We ran optB88-vdW//r²SCAN+rVV10 on the reaction Ru(tmm)(CO)3 → Ru(tmm)(CO)2* + CO* (Ru(tmm)(CO)3 = tricarbonyl(trimethylenemethane)ruthenium) at a full inhibitor layer of HCOOH (bound by HCOOH → CHO2* + ½ H2; 7.6 per nm²) on clean (0001) facet of Ru (supercell area of 1.57 nm²) (remark: not checked against measurements; the inhibitors move aside, over an unknown barrier) and found that its transition-state energy (relative to the separated reactants) is 1.59 eV, its activation barrier (from the adsorbed state) is 2.27 eV, its shift of the transition-state energy by the inhibitor (inhibited less uninhibited surface, each at its best site) is 4.74 eV and its reaction energy (from the separated reactants to the adsorbed products) is 0.11 eV.

When gaseous GaCl(NH3) (name: amminechlorogallium) is calculated with ωB97M-V//ωB97X-D3(BJ) (remark: not checked against measurements; the ion is at best metastable), the anion vertical detachment energy (the anion is in loosely held pieces) is 0.45 eV.

We ran HSE06 on r²SCAN geometries on a Ga atom (bonded to 4 O; 2.39 Å from the defect) at interstitial H (charge -1; as a hydroxyl; nearest metals Ga at 2.4 Å, In at 2.4 Å, Ga at 2.6 Å, Ga at 2.7 Å and Ga at 3.3 Å) in a-InGaZnO (In:Ga:Zn = 1:4:1) (remark: such values missed their lab check; a learned potential made the glass; metals trap two of the electrons, and in HSE06 such forms are almost never as stable as charge +1; includes a lasting rearrangement of the glass) and found that its quadrupole coupling C_Q of ⁷¹Ga is -16.5 MHz.

When the polar dissociation of an isolated Mo(C2H4)(CO)2 molecule to Mo(C2H4)(CO)⁻ and CO⁺ by electron impact is calculated with ωB97M-V//ωB97X-D3(BJ) (remark: not checked against measurements; a ground state's spin is unsure), the thermochemical threshold energy at 0 K is 15.45 eV.

We ran r²SCAN+rVV10 on cubic zinc-blende AlN with 4.17% of the cations substituted by Zn and 4.17% by Ti (unstressed, disorder represented by a single Al44Zn2Ti2N48 quasirandom cell) and found that its effective coordination number of Al is 4.0, its mean bond length of Al is 1.891 Å, its effective coordination number of Ti is 4.0, its mean bond length of Ti is 1.915 Å, its effective coordination number of Zn is 3.9 and its mean bond length of Zn is 2.014 Å.

We ran RPBE//r²SCAN+rVV10 on the reaction CH3* + H* → CH4(g) (recombinative desorption) at the two atoms of one dimer (Ge-CH3 and Ge-H) on otherwise chlorine-covered, 2×1-reconstructed (001) surface of silicon (simulation cell of area 2.36 nm²) (remark: r2SCAN+rVV10 missed its lab check on barriers) and found that its activation barrier is 2.24 eV and its reverse barrier (from the adsorbed products) is 1.59 eV.

When the 9 non-hydroxyl O atoms (those within 4 Å of the defect) at interstitial H (charge +1; as a hydroxyl; nearest metals Ga at 2.4 Å, In at 2.7 Å, Ga at 3.3 Å, Zn at 3.5 Å and Ga at 3.7 Å) in low-density non-crystalline InGaZnO4 (mass density 4.75 g/cm³) is calculated with DFT-r2SCAN (remark: not checked against measurements; a learned potential made the glass; without the cell's charged background, about 0.2 eV higher per unit of positive charge), the mean initial-state O 1s binding-energy shift (relative to the same atoms without the defect) is 0.16 eV.

When rutile-type TiO2 ((100) film strained 25% of the way to the lattice of RhO2, space group Pnn2) is calculated with DFT-PBEsol (remark: not checked against measurements), the lowest zone-center optical phonon (24-atom cell, no LO-TO splitting) is 23 cm-1 and the highest zone-center optical phonon (24-atom cell, no LO-TO splitting) is 797 cm-1.